DFT results

r2SCAN+D3(BJ) gives In<sub>3</sub>GaSe<sub>3</sub>S [Cm, #8] a directionally averaged hole effective mass (harmonic mean) of 0.296 m_0.
DFT-PBE predicts that Hf<sub>3</sub>Si<sub>3</sub>N<sub>8</sub> [Imm2, #44] (remark: doubtful) has a directionally averaged hole effective mass (harmonic mean) of 2.052 m_0.
DFT-PBE predicts that GeSiS<sub>2</sub>O<sub>2</sub> [C2, #5] has a directionally averaged hole effective mass (harmonic mean) of 1.292 m_0.
DFT-r2SCAN predicts that Cd<sub>2</sub>YBiO<sub>4</sub>Br<sub>2</sub> [Pm, #6] (remark: doubtful) has a directionally averaged hole effective mass (harmonic mean) of 2.071 m_0.
DFT-PBEsol predicts that Zn<sub>4</sub>TeSe<sub>3</sub> [P-43m, #215] has a directionally averaged hole effective mass (harmonic mean) of 0.196 m_0, a polycrystalline shear modulus in the Voigt-Reuss-Hill approximation of 27.52 GPa, a VRH Young's modulus of 71.74 GPa, a highest Gamma-point phonon wavenumber of the calculated cell of 205.2 cm⁻¹, a formation energy referenced to the F-43m phases of ZnTe and ZnSe of 17.73 meV per atom and a Poisson's ratio (Voigt–Reuss–Hill average) of 0.303.
DFT-PBE predicts that MgCdZn<sub>2</sub>O<sub>4</sub> [I-42m, #121] has a directionally averaged hole effective mass (harmonic mean) of 0.566 m_0.
DFT-r2SCAN predicts that Cs<sub>2</sub>BrCl [Fm-3m, #225] (remark: doubtful) has a directionally averaged hole effective mass (harmonic mean) of 1.359 m_0.
DFT-PBEsol gives NaGaSiGeO<sub>6</sub> [C2, #5] (remark: doubtful) a directionally averaged hole effective mass (harmonic mean) of 3.422 m_0.
DFT-PBEsol predicts that MgZn4S4O [Imm2] has a directionally averaged hole effective mass (harmonic mean) of 0.562 m_0, a polycrystalline shear modulus in the Voigt-Reuss-Hill approximation of 32.77 GPa, a VRH Young's modulus of 86.81 GPa, a highest Gamma-point phonon wavenumber of the calculated cell of 454.8 cm⁻¹, a formation energy referenced to the Imm2 phases of MgZn<sub>4</sub>O<sub>5</sub> and MgZn<sub>4</sub>S<sub>5</sub> of -7.551 meV per atom and a Poisson's ratio (Voigt–Reuss–Hill average) of 0.325.
WC gives TlGaTeSe [Ima2, #46] (remark: doubtful: the gap is so narrow that the bands may be inverted) a directionally averaged hole effective mass (harmonic mean) of 0.387 m_0.
PBEsol+D3(BJ) predicts that InAl<sub>2</sub>N<sub>3</sub> [Cm, #8] has a directionally averaged hole effective mass (harmonic mean) of 0.560 m_0.
DFT (LDA) predicts that a free-standing 2D crystal of 1T-HfSe<sub>2</sub> [P-3m1, #164] (2 layers thick) has a directionally averaged hole effective mass (harmonic mean) of 0.167 m_0.
DFT-PBEsol predicts that CuAl5O8 [Pmna] (remark: doubtful) has a directionally averaged hole effective mass (harmonic mean) of 3.224 m_0.
GLLB-SC predicts that SnGeSi4 [Imm2] has a directionally averaged hole effective mass (harmonic mean) of 0.177 m_0.
DFT-r2SCAN gives NaLiCu<sub>2</sub>O<sub>2</sub> [Immm, #71] (remark: doubtful) a directionally averaged hole effective mass (harmonic mean) of 6.131 m_0.
DFT-r2SCAN gives InGaAlP<sub>3</sub> [P3m1, #156] a directionally averaged hole effective mass (harmonic mean) of 0.275 m_0.
DFT-PBE gives MgCdZnS<sub>2</sub>O [Cmc2<sub>1</sub>, #36] a directionally averaged hole effective mass (harmonic mean) of 0.630 m_0 and a formation energy referenced to the Cmc21 phases of MgCdZnO<sub>3</sub> and MgCdZnS<sub>3</sub> of 9.090 meV per atom.
DFT-PBE predicts that Y<sub>3</sub>In<sub>3</sub>AlGaN<sub>8</sub> [Cm, #8] (remark: doubtful) has a directionally averaged hole effective mass (harmonic mean) of 0.915 m_0.
revTPSS gives YSc<sub>3</sub>AlN<sub>5</sub> [Cm, #8] a directionally averaged hole effective mass (harmonic mean) of 0.418 m_0.
rVV10 predicts that Ga<sub>4</sub>Se<sub>3</sub>S [Cm, #8] has a directionally averaged hole effective mass (harmonic mean) of 0.187 m_0.
rVV10 gives MgSn<sub>2</sub>GeO<sub>4</sub> [Pm, #6] a directionally averaged hole effective mass (harmonic mean) of 1.163 m_0 and a highest Gamma-point phonon wavenumber of the calculated cell of 560.1 cm⁻¹.
revPBE+D3(BJ) predicts that a free-standing 2D crystal of InSbSeTe<sub>2</sub> [R3m, #160] (2 layers thick) has a directionally averaged hole effective mass (harmonic mean) of 0.296 m_0.
rev-vdW-DF2 gives HfPtS2Se2 [Pm] a directionally averaged hole effective mass (harmonic mean) of 0.798 m_0.
revPBE+U predicts that CaPbHfTiO<sub>6</sub> [Pm, #6] (remark: doubtful) has a directionally averaged hole effective mass (harmonic mean) of 1.661 m_0.
DFT (LDA) gives Mo<sub>3</sub>Se<sub>2</sub>S<sub>4</sub> [P1, #1] a directionally averaged hole effective mass (harmonic mean) of 0.735 m_0.
DFT-r2SCAN predicts that LaScNb<sub>2</sub>O<sub>8</sub> [I-4, #82] has a directionally averaged hole effective mass (harmonic mean) of 1.741 m_0.
optB88-vdW predicts that Y<sub>2</sub>ScGaAl<sub>2</sub>N<sub>6</sub> [C2, #5] has a directionally averaged hole effective mass (harmonic mean) of 0.422 m_0.
DFT-PBE gives ZrSiGeO6 [P2] (remark: doubtful) a directionally averaged hole effective mass (harmonic mean) of 2.646 m_0.
DFT (LDA) predicts that Sc<sub>2</sub>AlN<sub>3</sub> [C2/m, #12] (remark: doubtful: the gap is so narrow that the bands may be inverted) has a directionally averaged hole effective mass (harmonic mean) of 0.424 m_0.
LAK gives YGa<sub>2</sub>AlN<sub>4</sub> [P2/m, #10] (remark: doubtful) a directionally averaged hole effective mass (harmonic mean) of 0.498 m_0.
DFT (LDA) gives SnPtS<sub>4</sub> [C2/m, #12] a directionally averaged hole effective mass (harmonic mean) of 0.544 m_0.
DFT-r2SCAN gives NaLiCO<sub>3</sub> [C2/m, #12] (remark: doubtful) a directionally averaged hole effective mass (harmonic mean) of 2.456 m_0.